Task: estimate the the RPA on the volume (on r²SCAN's orbitals) result for Ta2Ni2Be15 (space group R-3m).
Answer: equilibrium volume V0 within the random phase approximation (RPA) 9.01 Å³/atom

Q: What does r²SCAN+D4 give for P4O3S6(001) (space group P21/m, monoclinic)?
A: The surface energy per unit area is 0.09 J m⁻².

Q: What does r2SCAN meta-GGA give for Ta4MoFe(102) (space group P4/mmm, tetragonal)?
A: The surface energy per unit area is 2.96 J m⁻².

Task: estimate the r2SCAN meta-GGA result for Sc5Se2(201) (space group C2/c, monoclinic).
Answer: surface energy per unit area 1.10 J m⁻²

Q: What does r²SCANh give for ordered In2Se0.5S2.5 (space group Imma, orthorhombic)?
A: The calculated band gap is 1.53 eV.

Q: What does r²SCAN+rVV10 give for YAlSe3 (space group Pm, monoclinic)?
A: The shear modulus μ is 19 GPa and the Young's modulus is 47 GPa.

Q: What does r2SCAN meta-GGA give for Al5TaN6 (space group C2/m, monoclinic)?
A: The density is 6.25 g cm⁻³, the signed distance to the hull of all other phases (positive above) is 453 meV atom⁻¹, the cohesive energy per atom is 5.69 eV per atom and the total density of states (TDOS) at EF is 0.18 per eV per atom.

Task: estimate the r2SCAN meta-GGA result for Ru2O5 (space group C2/c, monoclinic).
Answer: shear modulus μ 97.2 GPa and Young's modulus 245 GPa